Computed values

compound  system  method  minimum Ni–NH3 distance [Å]  maximum Ni–NH3 distance [Å]  shortest Ni–O(aqua) bond length [Å]  longest Ni–O(aqua) distance [Å]
[Ni(NH3)3(H2O)3]3+ in water  oct., spin mult. 2  B3LYP-D4/C-PCM with no outer waters  1.931  1.936  1.983  2.148